CoNi2Cu (100) (space group I4/mmm, no. 139), thickness t = 5.2 Å
functional: LDA
DOS near EF (about ±0.2 eV): 1.417 states/eV per atom
electron spin polarization in an energy window around EF: -75.69 %
largest single-site spin moment (m_max): 1.777 Bohr magnetons

Mg2AgInS4 (space group Cm, no. 8), neutral S vacancy (next to 1 Ag, 2 In and 1 Mg), 32-atom supercell
functional: r²SCAN+D3(BJ)-ATM
computed largest energy gap near the Fermi level: 0.514 eV
computed ε(lowest unoccupied) − ε(highest occupied): 0.514 eV